Simulation summary

Formula & System & Theory & Remark & ΔE_rxn (separated reactants → adsorbed products, surface annealed) [eV] \\
\hline
bare (0001) face of ruthenium & reaction Ru(cymene)(chd) → Ru(cymene)* + chd* (Ru(cymene)(chd) = (1,3-cyclohexadiene)(p-cymene)ruthenium), 1.01 nm² supercell & rev-vdW-DF2//r2SCAN+rVV10 & not checked against measurements & -3.69 \\